Simulation summary

crystal; system; method; remark; segregation energy from an interstitial site in bulk NiSi2 (negative if bound) [eV]
F_i at the Σ3 (111)[1-10] symmetric tilt GB of fluorite-structured NiSi₂; lowest-energy interstitial site, one solute atom per 0.88 nm²; r2SCAN meta-GGA; not checked against measurements; -1.64